Simulation summary

Q: What does HSE06 give for a substitutional carbon impurity at the oxygen site in triclinic ordered Hf0.5Zr0.5O2 in P-1, #2 (an ordered alloy, on the 2i site with 1 Hf + 2 Zr + 1 O neighbours at a mean 2.20 Å)?
A: The nearest-neighbour C–O distance, charge state +6 is 1.27 Å, the C displacement from the ideal lattice site, charge state +6 is 2.44 Å, the nearest-neighbour C–O distance, charge state +4 is 1.30 Å, the C displacement from the ideal lattice site, charge state +4 is 1.19 Å, the nearest-neighbour C–O distance, charge state +3 is 1.38 Å and the C displacement from the ideal lattice site, charge state +3 is 1.03 Å.